crystal	symmetry	case	functional	remark	result
V/N co-substituted polar orthorhombic Hf0.5Zr0.5O2, V at 12.5% of the cation sublattice and N at 6.25% of the anion sublattice	-	stress-free, one quasi-random Hf14Zr14V4O60N4 cell	LDA	not checked against measurements	a-axis lattice parameter 5.223 Å; unit-cell parameter b 4.967 Å; c-axis lattice parameter 5.005 Å
bare W(110) versus amorphous Si3N4 with surface densities of 4.3 nm⁻² NH2 and 4.3 nm⁻² NH	-	initial uptake of bis(cyclopentadienyl)dimethylhafnium after the inhibitor trimethoxy(propyl)silane (100 Pa; a layer with a one-molecule gap in each cell wherever it stays), precursor at 10 Pa	transition-state theory on r2SCAN+rVV10 (no better than guessing on published processes)	this method missed its lab check on sticking probabilities; first steps on ideal surfaces, not a film's selectivity; one patch of a glass that a learned potential made; the slab has a lower form; this approach missed its lab check on selectivity	log10 of the ratio of the uptake rate on W(110) to that on Si3N4 at 150 °C 8.1
gaseous NCO⁻	-	singlet, anion of: the neutral radical of the isocyanato ligand	ωB97X-D3(BJ)	-	d(C–N) 1.185 Å; d(C–O) 1.226 Å; ∠N–C–O 180 °
Pca2₁ HfO2 with Lu on 6.25% and Ta on 6.25% of the cation sites	-	stress-free, one quasi-random Hf28Lu2Ta2O64 cell, single domain, axis 1 the long one and 3 along the polarization as counted from fluorite	HSE06	not checked against measurements	elastic stiffness C11 368 GPa; elastic stiffness C22 415 GPa; elastic stiffness C33 407 GPa; elastic stiffness C23 132 GPa; elastic stiffness C13 105 GPa; elastic stiffness C12 140 GPa
Si(001)-(2×1):Br surface, apart from the reacting sites	-	reaction Si2H6(g) → Si2H5* + H* (dissociative adsorption) at the two atoms of one dimer (bare Si and bare Si), 2.36 nm² cell	transition-state theory on HSE06-D3(BJ)//r2SCAN+rVV10	r2SCAN+rVV10 missed its lab check on barriers	log rate (base 10, s⁻¹ per free site) with the gas at 1 Torr as the initial state, at 600 °C 4.6; log rate (base 10, s⁻¹ per free site) with the gas at 1 Torr as the initial state, at 800 °C 4.1; log rate (base 10, s⁻¹ per free site) with the gas at 1 Torr as the initial state, at 1000 °C 3.7; log10 k (s⁻¹) for barrier crossing from the adsorbed state, 400 °C 11.2; log10 k (s⁻¹) for barrier crossing from the adsorbed state, 600 °C 11.5; log10 k (s⁻¹) for barrier crossing from the adsorbed state, 800 °C 11.6
InGaZnO4 in the amorphous state	-	O atom (bonded to 1 In, 1 Ga and 1 Zn; 1.73 Å from the defect) at interstitial H (charge -1; as a hydroxyl; nearest metals Zn at 2.3 Å, Ga at 2.3 Å, In at 2.6 Å, Ga at 2.7 Å and Ga at 3.2 Å)	r2SCAN	such values missed their lab check; a learned potential made the glass; it may ionize in a larger cell; metals trap two of the electrons, and in HSE06 such forms are almost never as stable as charge +1; includes a lasting rearrangement of the glass; the sign means little, as η is near 1	C_Q (e²qQ/h) of ¹⁷O -4.28 MHz; asymmetry ηQ of the quadrupole coupling tensor 0.90
amorphous SiO2 with 4.1 OH per nm²	-	reaction O-[C8H11O2Si]* + MoCl5 → O-MoCl4* + [C8H11O2Si]Cl at a full inhibitor layer of trimethoxy(phenyl)silane (bound by SiPh(OMe)3 + H* → SiC8H11O2* + CH4O; 2.1 per nm²), 1.45 nm² cell, gas at 10 Pa	transition-state theory on r2SCAN+rVV10	not checked against measurements; an unconfirmed saddle; one patch of a glass that a learned potential made; the slab has a lower form; with estimated vibrations	log10 of the net turnover frequency in s⁻¹ at 250 °C, neglecting competing reactions -15.3; log10 of the net turnover frequency in s⁻¹ at 400 °C, neglecting competing reactions -12.1; log10 of the net turnover frequency in s⁻¹ at 550 °C, neglecting competing reactions -10.1
the aqueous oxidation of the Ge-H bond of GeH(SiH3)(OH)-H (a cluster model of SiGe) by peracetic acid	-	3 further explicit waters, etchant at 1 mol/L, one-step oxidation	ωB97M-V/C-PCM//B3LYP-D4	this method missed its lab check	relative Gibbs energy of the pre-reactive complex (25 °C, separated reactants as zero) 25.7 kJ/mol; Gibbs free energy of the product complex relative to the separated reactants at 25 °C -358.3 kJ/mol
otherwise clean germanium(001)-2×1, strained by −1.5% in-plane	-	reaction BH2* → BH* + H* (decomposition of an adsorbed fragment; the group's H moves to a surface Ge atom that is three or more bonds from its site, and its B atom bonds to a surface Ge atom that is two bonds from its site) at the two atoms of one dimer (Ge-BH2 and Ge-H), 2.48 nm² cell	RPBE//r2SCAN+rVV10	not checked against measurements; the surface rearranged as it relaxed	reaction energy to the product, at the best site found 0.76 eV
S vacancy near the interface between amorphous HfO2 and monolayer WS2, HfO2 on top	-	1.5 Å into the monolayer WS2 from interface 1, total charge 0, reaction: the S vacancy + H2 → 2 H on its cations	HSE06+D3(BJ)	one path at one site in one model; not checked against measurements	energy barrier from the initial state to the transition state 0.57 eV; backward barrier 1.26 eV; energy difference between final and initial states, E_f − Ei -0.69 eV
TiO2 in the amorphous state	-	reaction Ti-O + HF → Ti-F + H-O of one molecule with one Ti-O bond, at one 1.92 Å bond picked as typical, with the attacked Ti bonded to 6 O, and the leaving O to 3 Ti at angles of 97° and 155° to the bond	r2SCAN+rVV10	a learned potential made the glass; the molecule splits at another bond first; the attacked bond doesn't fully break	change in zero-point energy on reaction (from the free molecule and the empty glass) 0.13 eV
SiO2/Si(110) structure after nitridation	-	Si atom (bonded to 1 N at 1.77 Å and 3 Si at 2.34 to 2.45 Å; 0.7 Å into the Si from the interface) in a stack	HSE06 ΔSCF	atoms' shifts narrowly missed their lab check; one small model of the interface; the frozen core made Si's shifts 12% too large in test molecules	ΔBE(Si 2p) vs. the mean in the Si interior 0.86 eV
tetragonal Cu3SbSe4	I-42m, No. 121	r2SCAN structure	r2SCAN + Boltzmann transport with a constant mean free path	this method missed its lab check	ordinary Hall coefficient R0 at 295 K in a weak field parallel to a (negative for electron-like carriers) 19.6 ×10⁻¹⁰ m³/C; low-field ordinary Hall coefficient RH at 295 K for B ∥ c -1.04 ×10⁻¹⁰ m³/C; directional mean of the ordinary Hall coefficient for ωcτ ≪ 1 at 295 K (RH < 0 for electrons) 12.7 ×10⁻¹⁰ m³/C
hydroxylated monoclinic ZrO2(-111) surface (4.5 bridging OH/nm²)	-	S atom (in C4H9S; bonded to C, and to Zr of the surface; accepting an H bond from O) of reacted BuSH (split into C4H9S (on Zr) and H (on O)), coverage 0.75 per nm²	HSE06 ΔSCF on r2SCAN+rVV10 geometries	not checked against measurements; other products may be lower	core-level S 2p3/2 binding-energy shift (relative to S bonded to H and C in gaseous BuSH) -3.22 eV
cyclic surface species [C(CH(CH3)2)CH2CH2C(CH3)CHCH] on Ru(0001)	-	-	RPBE//rev-vdW-DF2	the same calculation in rev-vdW-DF2 missed its lab check	binding energy to the surface (negative if bound) 0.08 eV; formation energy relative to CH4(g) and H2(g) 10.24 eV
gas-phase reaction ZnH(OiPr) → ZnH(OH) + propene	-	-	ωB97M-V//PBE0-D3(BJ)	not checked against measurements	298 K reaction enthalpy 54.0 kJ/mol; reaction Gibbs energy, ΔrG, at T = 298 K and p = 1 bar 4 kJ/mol; reaction Gibbs energy, ΔrG, at T = 500 K and p = 1 bar -31 kJ/mol; reaction Gibbs energy, ΔrG, at T = 700 K and p = 1 bar -66 kJ/mol
copper at the coincidence-lattice interface between Mo(110) and bcc Ta(110)	-	substituting on the most open Mo site, one solute atom per 0.63 nm², matched at 9:8 surface cells, rotated by 19.5°, Ta strained by 1.1% and 1.1%	r2SCAN	not checked against measurements; an idealized interface, with no sites tried inside the Ta; an atom of the conductor has entered the other material	E_seg vs. substitutional solute in bulk Mo (E_seg < 0: segregation favored) -0.80 eV
alpha-titanium aluminum carbide 312	-	-	RPBE + Boltzmann transport	the same calculation in r2SCAN missed its lab check	a-axis phonon-limited resistivity at 673 K 34.6 μΩ·cm; phonon-limited electrical resistivity along c at 673 K 164 μΩ·cm; directionally averaged electron-phonon resistivity at 673 K 47.0 μΩ·cm
amorphous In-Ga-Zn oxide (In:Ga:Zn = 4:2:3)	-	O atom (bonded to 2 In and 1 Ga; 2.78 Å from the defect) at interstitial H (charge -1; as H on metal; nearest metals Ga at 1.8 Å, In at 1.8 Å, Zn at 2.5 Å, In at 2.8 Å and Ga at 2.8 Å)	HSE06 on r2SCAN geometries	such values missed their lab check; a learned potential made the glass; usually not the lowest form at this charge	C_Q (e²qQ/h) of ¹⁷O 5.29 MHz
tetragonal AlTiN2	I4_1/amd, No. 141	vacancy-assisted diffusion of substitutional Pt on N sites, an ordered alloy	PBEsol on r2SCAN geometries	not checked against measurements	vacancy–solute binding energy, positive for attraction 1.03 eV
m-hafnia	-	Ni_{Hf} center	DD-RSH-CAM	this method missed its lab check	highest stable charge state 2 e; lower limit of the stable charge states -2 e
adsorbed CH3 on a fluorinated α-Al2O3 (0001) surface carrying 15.3 bridging F atoms per nm²	-	coverage 0.73 per nm², intact	r2SCAN+rVV10	-	surface distortion energy 0.00 eV; adsorbate distortion energy 0.00 eV; ΔE_int of the deformed adsorbate and slab -0.11 eV; dispersion component of the adsorption energy from the nonlocal correlation functional -0.08 eV; change in zero-point vibrational energy on adsorption 0.03 eV; ω_max of the adsorbate (harmonic) 3288 cm^-1
one H atom on free-standing graphene with a six-atom hole (one ring)	-	where it lands	rev-vdW-DF2 on r2SCAN+rVV10 geometries	-	total magnetic moment 1 Bohr magnetons; size of the largest atomic moment that opposes the main one (in its PAW sphere) 0.51 μB; size of the largest atomic moment (in its PAW sphere) 0.52 μB
isolated neutral Cs–Au atom pair	-	lowest electronic state found, head-on collision, by centre-of-mass energy	scalar-relativistic Hartree-Fock	not checked against measurements	internuclear separation at closest approach for E = 1000 eV 0.783 Å; internuclear separation at closest approach for E = 3000 eV 0.574 Å
isolated neutral Rb–Ta atom pair	-	lowest electronic state found, head-on collision, by centre-of-mass energy	scalar-relativistic MP2	not checked against measurements; lacks spin-orbit coupling, which matters here; less sure, as one determinant describes the pair poorly	internuclear separation at closest approach for E = 1 eV 2.384 Å; internuclear separation at closest approach for E = 3 eV 2.095 Å
polar orthorhombic (Pca21) Hf0.5Zr0.5O2 with La on 3.12% of the cation sites, Y on 3.12% of the cation sites and compensating vacancies on 1.56% of the O sites	-	stress-free, one quasi-random Hf15Zr15LaYO63 cell, uniform polarization reversal with oxygen crossing the cation planes, through Pbcm	r2SCAN+rVV10	this method missed its lab check; real films switch at far lower fields	homogeneous-switching coercive field from the path's steepest slope, forward 16.1 MV/cm; homogeneous-switching coercive field from the path's steepest slope, backward 16.6 MV/cm
F-covered Cu(100) (1.0 F atoms per nm² on the terrace)	-	etch step *CuF + *F → CuF2(g) (the Cu is an adatom, and takes F from the terrace), 1.01 nm² cell	transition-state theory on RPBE//r2SCAN+rVV10	not checked against measurements; a higher saddle may lie on the way; the products lie above the transition state	log10(k/s⁻¹) for barrier crossing at 25 °C 9.8; log10(k/s⁻¹) for barrier crossing at 250 °C 11.1; log10(k/s⁻¹) for barrier crossing at 600 °C 11.9
zinc-blende Si0.5Ge0.5	-	Zn_{i} center, an ordered alloy, in its lowest form at each charge	DD-r2SCAN	not checked against measurements	(+1/0) donor level above the valence band 0.46 eV; pressure coefficient of the (+1/0) transition level relative to the valence band maximum 0 meV/GPa; pressure derivative of the (+1/0) level depth below the conduction-band minimum -17 meV/GPa
bare MgO(100)	-	etch step CF3I(g) → CF3 (on 2 Mg and 1 O) + I (on 2 Mg) (CF3I breaking its C-I bond), 1.41 nm² cell	RPBE//r2SCAN+rVV10	not checked against measurements; a lower path may exist	intrinsic activation barrier (referenced to the adsorbed reactants) 2.27 eV; ΔETS vs. isolated reactants 2.53 eV; backward barrier 3.11 eV; overall reaction barrier, taken as the greatest climb from any state to one after it 2.53 eV
the reaction ScCp2* → Sc(Cp)* + (Cp)* on Al/Sc-terminated Al3Sc(111)	-	-	harmonic transition-state theory on rev-vdW-DF2	this method missed its lab check on barriers	log10 of the forward rate constant in s⁻¹ at 200 °C 6.9; log10 of the forward rate constant in s⁻¹ at 300 °C 8.0; log10 of the forward rate constant in s⁻¹ at 400 °C 8.7; log10 of the reverse rate constant in s⁻¹ at 300 °C, per site at unit coverages 6.8
cubic AlIr	Pm-3m, No. 221	F hopping between interstitial positions	r2SCAN+rVV10 + harmonic transition-state theory on rescaled r2SCAN geometries and vibrations	not checked against measurements; the real crystal is probably full of vacancies, unlike this ideal one; most of the impurity would be trapped at vacancies, so a measured diffusivity would be lower	log10 diffusivity (m²/s, T = 100 °C) -13.4; log10 diffusivity (m²/s, T = 400 °C) -10.5; log10 diffusivity (m²/s, T = 800 °C) -9.2; effective activation energy of diffusivity, −kB d(ln D)/d(1/T), at 400 °C 0.47 eV; log₁₀[D₀/(m² s⁻¹)] at 400 °C -7.0
4H-SiC	P63mc	Cl on C's site next to a vacancy of C, 4H polytype, charge +2, spin 1/2, on the quasi-cubic site of C and the quasi-cubic site of C, about C1 symmetry, nucleus: C with 4 Si at 1.88 to 2.01 Å, 4.62 Å from the atom with the most spin	r2SCAN on HSE06 geometries	in a test radical the isotropic part was over 25% off the all-electron value	isotropic ¹³C hyperfine coupling constant 46.1 MHz; ¹³C anisotropic hyperfine parameter b (A∥ = a + 2b) 5.42 MHz